With DFT-HSE06, we obtain for a single N-for-O substitution in an amorphous InGaZnO<sub>4</sub> model obtained by cooling at 3 K ps⁻¹ (original local environment of the O site: 1 Ga at 1.85 Å, 2 Zn at 1.97 and 2.14 Å, 1 In at 2.21 Å) (remark: a learned potential made the glass; not checked against measurements, and a related check on crystals missed; one site in one model; includes a lasting rearrangement of the glass) a transition level above valence band (+1/-1) of 1.47 eV.
With B2GP-PLYP-D3(BJ)//ωB97X-D3(BJ), we obtain for the SO<sub>2</sub>(OH) + F channel of gas-phase FSO<sub>3</sub>H dissociation (parent molecule: fluorosulfonic acid) (remark: not checked against measurements) a bond dissociation energy at 0 K of 4.42 eV.
Calculations on a Si dangling bond (backed by two Si and one O) (charge 0; spin moment 1 μB; 0.8 Å into the Si from the interface; nearest its centre are Si at 0.0 Å, O at 1.6 Å and Si at 2.3 Å) in a stack of SiO2 on Si(001) under 1.5% biaxial tension with PBEsol on HSE06 geometries (remark: atoms' shifts narrowly missed their lab check; one small model of the interface) yield an initial-state Si 2p binding-energy shift caused by the defect (mean over 3 atoms 3.8 Å from the defect's centre, the lower in value of 2 sorts there) of -0.02 eV, an initial-state Si 2p binding-energy shift caused by the defect (mean over 2 atoms 3.8 Å from the defect's centre, the higher in value of 2 sorts there) of 0.03 eV, an initial-state O 1s binding-energy shift caused by the defect (mean over 2 atoms 3.8 Å from the defect's centre) of 0.01 eV, an initial-state O 1s binding-energy shift caused by the defect (one atom 3.9 Å from the defect's centre) of -0.04 eV, an initial-state Si 2p binding-energy shift caused by the defect (one atom 3.9 Å from the defect's centre) of 0.00 eV and an initial-state Si 2p binding-energy shift caused by the defect (one atom 4.0 Å from the defect's centre) of 0.03 eV.
Calculations on Fe on W's site in free-standing monolayer 2H-WS2 with r2SCAN+rVV10 yield a most stable charge with Fermi level in mid gap of 0.00 e.